First-principles data

Task: estimate the rev-vdW-DF2 result for V3SiC (001) in Pnma, #62 (22.2 Å film).
Answer: work function 4.46 eV

Q: What does DFT (PBEsol) give for a neutral Sb vacancy in a sheet of MgSb2F8 (33-atom cell)?
A: The work function is 7.48 eV.

Q: What does r2SCAN+rVV10 give for Hf3Fe2In (110) in P4/mmm, #123 (12.9 Å film)?
A: The work function is 4.41 eV.

Task: estimate the DFT (PBEsol) result for the neutral Br vacancy in a sheet of PtSe2Br2 (20-atom cell) (remark: doubtful).
Answer: work function 5.91 eV

Task: estimate the DFT (PBEsol) result for the (10-10) surface of Ti2Si in P63/mmc (7.6 Å film).
Answer: work function 4.12 eV

Q: What does hybrid DFT (HSE06) give for BaRu2BP (100) in I4mm, #107 (6.0 Å film)?
A: The work function is 3.68 eV.

Task: estimate the DFT (PBEsol) result for a (001) surface slab of manganese(IV) oxide (about 10 Å thick, with S for the outermost O).
Answer: work function 5.81 eV

Q: What does DFT (r2SCAN) give for CaNi2In2 (100) in I4/mmm, #139 (6.5 Å film)?
A: The work function is 4.09 eV.

Q: What does r2SCAN+D3(BJ) give for the (11-20) surface of Sc4SnBiN2 in P-6m2 (6.6 Å film)?
A: The work function is 3.36 eV.

Q: What does DFT (LDA) give for the (110) surface of Ir2CuZn in P4mm (7.7 Å film)?
A: The work function is 4.81 eV.

Q: What does DFT (LDA) give for RhPd3As8 (0001) in R-3, #148 (6.9 Å film) (remark: doubtful: the cells may differ in a second way, such as a distortion that only some of them made, so their differences needn't come from the stated change)?
A: The work function is 5.00 eV.

Task: estimate the DFT (r2SCAN) result for Ta7V6 (10-11) in R-3m, #166 (8.6 Å film).
Answer: work function 4.09 eV

Task: estimate the DFT (r2SCAN) result for BaPd2Au (11-20) in R-3m, #166 (9.2 Å film).
Answer: work function 3.53 eV

Q: What does DFT (r2SCAN) give for Pd2AgGa (110) in P4/mmm, #123 (4.1 Å film)?
A: The work function is 4.38 eV.

Q: What does DFT (r2SCAN) give for a (101) film of Ti3RuZn2 (about 9 Å thick ({310} on the underlying cubic axes), with Nb for the outermost Ti)?
A: The work function is 3.97 eV.

Q: What does DFT (r2SCAN) give for Ti6C5 (110) in C2/m, #12 (8.7 Å film)?
A: The work function is 2.64 eV.

Task: estimate the DFT (PBEsol) result for LaCuIn (10-10) in P-62m, #189 (12.9 Å film).
Answer: work function 2.86 eV

Q: What does SOGGA give for Ni3Fe (100) in P4/nmm, #129 (4.9 Å film)?
A: The work function is 4.39 eV.

Task: estimate the hybrid DFT (HSE06) result for the (100) surface of Zr2PdAl2 in P4/mbm (9.7 Å film).
Answer: work function 3.40 eV

Task: estimate the MS-PBEl result for Pd6SnSb2 (10-10) in P-62m, #189 (12.9 Å film).
Answer: work function 4.48 eV

Task: estimate the hybrid DFT (HSE06) result for a (110) surface slab of Ti4IrCu (about 8 Å thick, with Au for the outermost Cu) (remark: doubtful).
Answer: work function 4.17 eV

Q: What does r2SCAN+D3(BJ)-ATM give for Pd7AlGe2 (100) in I4/mmm, #139 (6.0 Å film)?
A: The work function is 4.70 eV.

Task: estimate the DFT (PBEsol) result for the (001) surface of Ti2ZnN in Cmcm (6.2 Å film).
Answer: work function 3.89 eV

Q: What does hybrid DFT (HSE06) give for La2Zn2In (100) in P4/mbm, #127 (10.8 Å film)?
A: The work function is 2.74 eV.